Computed values

According to DFT (r2SCAN), Sr4Pd4O11 [Pm] has a magnetic moment per atom of 0.00 μB per atom.

At the r²SCAN+U+rVV10 level, InMnKCl4 [P2_1/m] shows a magnetic moment per atom of 0.00 μB per atom.

According to DFT (r2SCAN), PdHg2Cs3F9 [P-3m1] has a magnetic moment per atom of 0.00 μB per atom.

At the DFT (r2SCAN) level, Ni2Co [C2/m] shows a magnetic moment per atom of 1.08 μB per atom.

According to r²SCAN+U, CrFeTlF6 [Cc] has a magnetic moment per atom of 0.78 μB per atom.

At the r²SCAN+U level, CrSnSbO6 [P-31c] shows a magnetic moment per atom of 0.00 μB per atom.

At the r²SCAN+U level, V3O4F2 [C2/m] shows a magnetic moment per atom of 0.33 μB per atom.

According to DFT (r2SCAN), Al4Rh5Cr [P4/mmm] has a magnetic moment per atom of 0.00 μB per atom.

According to DFT (r2SCAN), CoMn2 [Pnma] has a magnetic moment per atom of 0.00 μB per atom.

According to r²SCAN+U, PuFrF6 [R-3] has a magnetic moment per atom of 0.38 μB per atom.

At the DFT (r2SCAN) level, Zn2FeZr5 [Pbam] shows a magnetic moment per atom of 0.00 μB per atom.

According to DFT (r2SCAN), Rh15RuFe4 [P4/mmm] has a magnetic moment per atom of 0.00 μB per atom.